* C_Si in the film at the a-Ti0.50Si0.50/Si interface (sample 7, site 11, neighbors: 7 Ti, 2 Si): a tunnelling model on HSE06 + SOC log10(ρc [Ω·cm²]) -8.94
* silicon contacted by amorphous Ti0.50Si0.50 (sample 1) with As in place of Si at site 1 of plane 4 (4 neighboring Si atoms): a tunnelling model on r2SCAN (VASP, relaxed) log10(ρc [Ω·cm²]) -9.54
* silicon contacted by amorphous Ti0.33Si0.67 (sample 3) with P in place of Si at site 1 of plane 4 (4 neighboring Si atoms): a tunnelling model on r2SCAN (VASP, relaxed, k points: 4) log10(ρc [Ω·cm²]) -9.53
* silicon contacted by amorphous Ti0.50Si0.50 (sample 14) with B in place of Si at site 1 of plane 3 (4 neighboring Si atoms): a tunnelling model on r2SCAN (VASP, relaxed) log10(ρc [Ω·cm²]) -9.15
* S_Si at the a-Ti0.50Si0.50/Si contact (sample 26, plane 2, site 2, neighbours: 1 Ti, 4 Si): a tunnelling model on r2SCAN (VASP, relaxed) log10(ρc [Ω·cm²]) -9.40
* Sb-for-Ge substitution at plane 3, site 5 (1 Ge + 3 Si coordination) in wide sample 6 of the a-Ti0.50(Si,Ge)0.50-on-Si0.5Ge0.5 contact: a tunnelling model on r2SCAN (VASP, relaxed) log10(ρc [Ω·cm²]) -9.17
* Al replacing Ge in layer 1 at an amorphous Ti0.33(Si,Ge)0.67 contact to Si0.5Ge0.5 (sample 3, site 3, nearest neighbours: 2 Ti, 1 Ge, 2 Si): a tunnelling model on HSE06 + SOC log10(ρc [Ω·cm²]) -9.00
* Sb in a void on the film side of the a-Zr0.50Si0.50/Si interface (sample 2, site 2, coordinated by 4 Zr and 5 Si): a tunnelling model on r2SCAN (VASP, unrelaxed) log10(ρc [Ω·cm²]) -9.16